Computed values

| Compound | Space group | Case | Functional | Density of states within about 0.2 eV of the Fermi level [states/eV per atom] |
|---|---|---|---|---|
| TiTaCu5Pt | Pmm2 | -3.6% biaxial strain in the (001) plane | HSE06 | 0.499 |
| V₆MoRu | P4/mmm, #123 | - | HSE06 | 0.685 |